DFT results

r²SCAN gives the (11-20) face of GeSi5C2 in P3m1, #156 (film thickness 6.7 Å) an ionization potential of 4.77 eV.

HSE gives a (001)-oriented film of Ag4Au3 (thickness t ≈ 12 Å) a vacuum work function of 4.38 eV.

r²SCAN gives a substitutional vanadium impurity at the W site in WBa2O5 in Pnma, #62 (1 in every 4 substituted) an a-axis lattice constant of 7.433 Å, a unit-cell edge length b of 5.755 Å, a unit cell dimension c of 11.43 Å, an average of the 6 shortest interatomic distances from the doping site of 1.951 Å and a lattice volume change on a per-atom basis of -0.408 %.

vdW-DF3-opt2 gives NiSrBaH4 in Cmcm, #63 a volume per atom of 15.4 Å³/atom.

BEEF-vdW predicts that RuTa2ZrBa4O12 in R-3m, #166 (remark: doubtful: it includes the strain energy of another functional's geometry) has a formation energy per atom of -2.88 eV atom⁻¹.

GGA-PBEsol gives a substitutional Ag impurity at the Al site in L21 AlRu2Nb (12.5% Ag doping) an electronic DOS in a window of about ±0.4 eV centered on the Fermi energy of 0.386 states/eV per atom.

evGW0@r2SCAN gives LiAg2SbSe4 in I-4 a calculated energy gap between occupied and unoccupied states of 0.986 eV.

HSE gives the (101) surface of Nb2Pt in I4/mcm (8.0 Å film) (remark: doubtful: it includes the strain energy of another functional's geometry) a specific surface energy of 2.57 J m-2.

HSE predicts that the (100) face of Al2In3P4As in C2, #5 (film thickness 18.2 Å) has an E_vac − E_CBM of 3.75 eV.

GGA-PBEsol gives Pt3Co3Re2MnV3 in P-1, #2 (remark: doubtful: it relaxed to a cell whose proportions differ from the given one's by over 8%) a magnetic moment per atom of 0.17 μ_B/atom.

HSE gives SnPt2SrAs in P21/m, #11 (remark: doubtful: it includes the strain energy of another functional's geometry) a formation energy per atom of -0.89 eV atom⁻¹.

PBEsol+DMFT predicts that a substitutional C impurity at the B site in AuNi3YB in P-31m, #162 (1 in every 6 substituted) has a largest screened d-shell local moment in the paramagnetic phase of 0.058 Bohr magnetons and a largest instantaneous d-shell magnetic moment of 1.030 Bohr magnetons.

r²SCAN gives the neutral Rb vacancy in Zn3Rb2O4 in C2/c, #15 (supercell of 36 atoms) an average nearest-neighbor outward relaxation at the defect site of 0.047 Å and a maximum host-atom displacement of 0.527 Å.

DD-r2SCANH predicts that the neutral Zn vacancy in ZnMgS2 in I-42d, #122 (supercell of 32 atoms) has a calculated largest gap near E_F of 2.927 eV, a calculated energy gap between occupied and unoccupied states of 0.000 eV, a M_tot per cell of 1.996 Bohr magnetons and a maximum local spin moment of 0.307 Bohr magnetons.

PET-OMat-S (machine-learned potential) predicts that NiCo2La6 in P-31m, #162 has a C44 of 4.69 GPa, a VRH Poisson's ratio of 0.359, a longitudinal wave velocity of the polycrystalline aggregate of 2.393 km s⁻¹, a transverse elastic wave velocity in the polycrystal of 1.121 km s⁻¹ and a Debye temperature Θ_D from the average sound velocity of 119.1 K.

r²SCAN gives a neutral Ta vacancy (site 2 of 5) in HfTa7C8 in P2/m (32-atom cell) an average nearest-neighbor outward relaxation at the defect site of 0.055 Å and a maximum host-atom displacement of 0.079 Å.

DFT-LDA predicts that a neutral Se-on-S antisite (site 2 of 3) in Pb4S3Se in P2/m, #10 (32-atom supercell, referenced to the pure elements) (remark: doubtful: it includes the strain energy of another functional's geometry) has a defect formation enthalpy ΔH_f of 0.08 eV.

r²SCAN predicts that Fe4Sb4SeS3 in P1, #1 (remark: doubtful) has an electron effective mass of 3.87 m_0.

r²SCAN predicts that the (100) face of TlLu2F7 in Cmmm, #65 (film thickness 3.4 Å) has an E_vac − E_CBM of 2.82 eV.

HSE predicts that the (001) face of Ga2RhMg3 in Immm, #71 (film thickness 7.7 Å) (remark: doubtful: it includes the strain energy of another functional's geometry) has a specific surface energy of 0.77 J m-2.

GGA-PBEsol predicts that the (11-20) face of TlVF2 in R-3m, #166 (film thickness 4.9 Å) has a calculated band gap E_g of 0.00 eV.

PBEsol+SOC predicts that Au2MnMg in P4/mmm, #123 has an electronic DOS in a window of about ±0.2 eV centered on the Fermi energy of 0.423 states/eV per atom, a maximum local spin moment of 3.832 Bohr magnetons and a maximum on-site orbital magnetic moment (absolute value) of 0.029 Bohr magnetons.

GGA-PBEsol gives Nb6Mo6Pb2SiGe in R3 a bulk elastic modulus of 211 GPa.

GGA-PBEsol gives a substitutional As impurity at the Si site (4-fold site) in AlRh4Ca2Si3 in C222, #21 (1 in every 9 substituted) (remark: doubtful: it relaxed to a cell whose proportions differ from the given one's by over 8%) an electronic DOS in a window of about ±0.4 eV centered on the Fermi energy of 0.440 states/eV per atom.